Crystal & Symmetry & Method & Splitting of the top two valence bands [eV] \\
\hline
BaLaMgO6Ta & F-43m & r²SCAN & 0.00 \\
YAgW2O8 & P1 & r²SCAN & 0.62 \\
B2BaH11N & Pnma & r²SCAN & 0.00 \\
BaN4Sr2W & Pbca & r²SCAN & 0.00 \\
Ca4Mg4Ru3H22 & P-43m & r²SCAN & 0.00 \\
Li2O2 & Immm & r²SCAN & 0.15 \\
ClI2Rb3 & P-3m1 & r²SCAN+rVV10 & 0.00 \\
BeBr4InRb & P21/m & r²SCAN+rVV10 & 0.00 \\
Ba3In2O9W & Immm & r²SCAN & 0.22 \\
Al2Mg2SSe4 & P-3m1 & r²SCAN+rVV10 & 0.00 \\
C6H15N3O10P2 & P21 & r²SCAN+rVV10 & 0.00 \\
Ba3F2In2O5 & I4/mmm & r²SCAN & 0.00 \\
Bi2OSr4 & I4mm & r²SCAN+rVV10 & 0.00 \\
CaSiO3 & P21/c & r²SCAN & 0.00 \\
AsRuSb & Pmn21 & r²SCAN & 0.55 \\
CdSc2S4 & Fd-3m & r²SCAN & 0.00 \\